{"formula": "Si_3≡C• defect near the interface of SiO2 on the polar faces of 4H-SiC", "case": "0.8 Å into the 4H-SiC from interface 2, the C face, (000-1), of 4H-SiC against SiO2, total charge 0, reaction: C-F + H2O → C-OH + HF", "xc": "HISS + transition-state theory with a kT/h prefactor", "remark": "one path at one site in one model; not checked against measurements", "log10 k_−1 (k_−1 in s⁻¹, reverse step, ZPE-corrected) at 125 °C": -37.0, "log10 k_−1 (k_−1 in s⁻¹, reverse step, ZPE-corrected) at 400 °C": -16.4}